At the r²SCAN level, a Pd substitutional on Dy in cubic dysprosia (on the 8a site with 6 O neighbours at a mean 2.28 Å) (remark: the spin is unsure) shows a number of unpaired non-4f electrons (q = +1) of 0.0, a number of unpaired non-4f electrons (q = 0) of 1, a number of unpaired non-4f electrons (q = -1) of 2, a number of unpaired non-4f electrons (q = -2) of 1 and a number of unpaired non-4f electrons (q = -3) of 0.0.
According to r2SCAN+rVV10, a Gd substitutional on Mo in 2H-molybdenum diselenide (remark: the spin is unsure) has a number of unpaired non-4f electrons (q = -2) of 1 and a number of unpaired non-4f electrons (q = -3) of 0.0.